When the unimolecular gas-phase decomposition of Ge(OH)2 to Ge(OH) + OH is calculated with PBE0-D3(BJ)//ωB97X-D3(BJ) (remark: not checked against measurements), the bond dissociation energy at 0 K is 4.40 eV.